1. Mo–(CH3)3CN bond scission in surface-bound Mo((CH3)3CN)2Cl2, yielding Mo((CH3)3CN)Cl2* and (CH3)3CN*, on a (110) molybdenum surface with 14.3 coadsorbed Zn atoms per nm², slab area 1.75 × 10⁻¹⁴ cm² per cell: rev-vdW-DF2 (remark: this method missed its lab check on clean surfaces' barriers; the barrier may be far too high, as the top wasn't joined to the reactant; no saddle, as the path falls straight to the products) energy of the highest point on the proposed path relative to the gas-phase reactant -0.23 eV